[DFT (LDA)] bilayer of α-In2Se3 (fourfold side down) sliding from AbBcA BaAcB to AbBcA CbBaC stacking, sites labeled bottom to top, uppercase for anions and lowercase for cations (remark: not checked against measurements; rough, as the gap is nearly or fully closed; a layer's own planes slip at some shifts, so it may keep its form only by symmetry; the LDA lacks long-range dispersion): interlayer binding energy (in AbBcA CbBaC stacking) = 11.41 meV/Å²
[r2SCAN+rVV10] few-layer WS₂ (5 layers, stacking order AbA-BcB-AbA-CaC-AcA), sites labeled bottom to top, uppercase for anions and lowercase for cations (remark: not checked against measurements): interlayer binding energy per interface = 22.42 meV Å⁻², potential step ΔV (upper minus lower vacuum) = 56.5 mV, vertical 2D polarization (up is positive) = 0.500 pC/m
[DFT (LDA)] stack of two identically oriented MoS₂ monolayers gliding from the AbA BcB to the AbA CaC arrangement, -4% equibiaxial strain, bottom-up stacking notation, uppercase anions (remark: not checked against measurements; the LDA lacks long-range dispersion): interlayer cohesive energy = 12.04 meV Å⁻²
[DFT (LDA)] 5-layer stack of WSe2 in AbA BcB CaC AcA CaC stacking, sites labeled bottom to top, uppercase for anions and lowercase for cations (remark: not checked against measurements; the LDA lacks long-range dispersion): interlayer binding energy per interface = 12.94 meV Å⁻²